{"formula": "Ba2 Cr1 I1 O3", "sg": "#129", "xc": "r2SCAN+rVV10", "total magnetic moment per atom [μ_B/atom]": 0.00}
{"formula": "Bi3 Ca2 Cs3 Sr1", "sg": "#67", "xc": "PBE", "total magnetic moment per atom [μ_B/atom]": 0.00}